{"formula": "Mg4RhPd2Au", "sg": "No. 166", "case": "neutral Au on the Rh site, 32-atom cell, from the pure elements", "xc": "r2SCAN+SOC", "remark": "doubtful: it includes the strain energy of another functional's geometry", "E_f [eV]": -0.28}
{"formula": "MoCr2", "sg": "No. 227", "case": "neutral vacant Mo site, 24-atom cell, Mo-rich", "xc": "optB86b-vdW", "E_f [eV]": 3.45}
{"formula": "Ag4Al7", "sg": "No. 1", "case": "neutral N interstitial, 33-atom cell, Al-rich", "xc": "DFT (PBEsol)", "E_f [eV]": -0.66}
{"formula": "In3Ga3P2As4", "sg": "No. 156", "case": "neutral vacant In site (next to 1 As and 3 P), 48-atom cell, from the pure elements", "xc": "DFT (PBEsol)", "remark": "doubtful", "E_f [eV]": 3.56}
{"formula": "ordered SnS0.75Se0.5Te0.75", "sg": "No. 156", "case": "neutral vacant S site (site 1 of 3), 36-atom cell, from the pure elements", "xc": "r2SCAN+D3(BJ)", "remark": "doubtful: a reported test of magnetic order or of stability may not show what is said of it", "E_f [eV]": 0.93}
{"formula": "Ti3Rh2NiGaAl2", "sg": "No. 38", "case": "neutral vacant Ti site (site 2 of 2), 27-atom cell, from the pure elements", "xc": "r2SCAN+rVV10", "E_f [eV]": 3.33}
{"formula": "ordered Rb0.5Li0.5Br", "sg": "No. 71", "case": "neutral vacant Li site, 40-atom cell, from the pure elements", "xc": "HSE06 hybrid DFT", "remark": "doubtful: it includes the strain energy of another functional's geometry", "E_f [eV]": 4.38}
{"formula": "PtAgCuAl3", "sg": "No. 25", "case": "neutral Pt on the Ag site, 24-atom cell, from the pure elements", "xc": "r2SCAN-L", "remark": "doubtful: it includes the strain energy of another functional's geometry", "E_f [eV]": -1.00}
{"formula": "K3Pt2O4", "sg": "No. 63", "case": "neutral vacant K site (6-fold site), 36-atom cell, from the pure elements", "xc": "BEEF-vdW", "remark": "doubtful: it includes the strain energy of another functional's geometry", "E_f [eV]": 2.39}
{"formula": "Zr2Sn3S3Se7", "sg": "No. 1", "case": "neutral vacant Se site (site 4 of 7), 30-atom cell, from the pure elements", "xc": "r2SCAN+rVV10+SOC", "remark": "doubtful: it includes the strain energy of another functional's geometry", "E_f [eV]": 1.26}
{"formula": "Au6AgIn2Sb", "sg": "Cm", "case": "neutral In vacancy (10-fold site), 30-atom cell, from the pure elements", "xc": "HSE06 hybrid DFT", "remark": "doubtful: it includes the strain energy of another functional's geometry", "E_f [eV]": 1.21}
{"formula": "Pt4Cu2Al9", "sg": "No. 2", "case": "neutral vacant Al site (next to 6 Al and 5 Pt), 30-atom cell, from the pure elements", "xc": "HSE06 hybrid DFT", "remark": "doubtful: it includes the strain energy of another functional's geometry", "E_f [eV]": 2.48}
{"formula": "Zr3In", "sg": "No. 194", "case": "neutral Zr on the In site (site 1 of 2), 32-atom cell, Zr-rich", "xc": "DFT (PBEsol)", "E_f [eV]": 0.41}
{"formula": "Ba2HfFeO6", "sg": "Fm-3m", "case": "neutral Hf-on-Ba antisite, 30-atom cell, from the pure elements", "xc": "DFT (PBEsol)", "remark": "doubtful: the cells may be in different spin or electronic states, so their differences needn't come from the stated change", "E_f [eV]": -0.14}
{"formula": "Ca5MnSe6", "sg": "No. 12", "case": "neutral Se self-interstitial, 36-atom cell, from the pure elements", "xc": "DFT (PBEsol)", "E_f [eV]": 1.50}
{"formula": "Ta2Ir2Au", "sg": "P4/mbm", "case": "neutral Ir-on-Ta antisite, 30-atom cell, from the pure elements", "xc": "PET-MAD-S 1.6 (machine-learned potential)", "E_f [eV]": 1.03}
{"formula": "TiSn2PtS8", "sg": "P2/m", "case": "neutral H interstitial, 24-atom cell, from the pure elements", "xc": "PET-MAD-S 1.6 (machine-learned potential)", "remark": "doubtful: it includes the strain energy of another functional's geometry", "E_f [eV]": 0.38}
{"formula": "MgLa2Ni4Ge3", "sg": "No. 115", "case": "neutral Ni on the La site, 30-atom cell, from the pure elements", "xc": "HSE06 hybrid DFT", "remark": "doubtful: it includes the strain energy of another functional's geometry", "E_f [eV]": 4.06}
{"formula": "Pd5Zn", "sg": "P-62m", "case": "neutral Pd vacancy (next to 10 Pd and 2 Zn), 36-atom cell, Pd-rich", "xc": "HSE06 hybrid DFT", "remark": "doubtful: it includes the strain energy of another functional's geometry", "E_f [eV]": 1.33}
{"formula": "Ga5As4Sb", "sg": "I-4m2", "case": "neutral Ga-on-As antisite (site 2 of 2), 30-atom cell, from the pure elements", "xc": "r2SCAN meta-GGA", "E_f [eV]": 2.10}
{"formula": "SnSi4C", "sg": "Cm", "case": "neutral Sn vacancy (next to 4 Si), 36-atom cell, from the pure elements", "xc": "r2SCAN meta-GGA", "E_f [eV]": 1.02}
{"formula": "ordered Zr2Ga0.5Al0.5", "sg": "No. 124", "case": "neutral vacant Ga site, 24-atom cell, from the pure elements", "xc": "SCAN+rVV10", "remark": "doubtful: it includes the strain energy of another functional's geometry", "E_f [eV]": 2.96}
{"formula": "HfTiZnGa", "sg": "No. 119", "case": "neutral vacant Hf site, 32-atom cell, from the pure elements", "xc": "WC", "remark": "doubtful: it includes the strain energy of another functional's geometry", "E_f [eV]": 1.86}
{"formula": "Ba2HgPSb", "sg": "P-1", "case": "neutral P vacancy, 30-atom cell, from the pure elements", "xc": "WC", "remark": "doubtful: it includes the strain energy of another functional's geometry", "E_f [eV]": 2.13}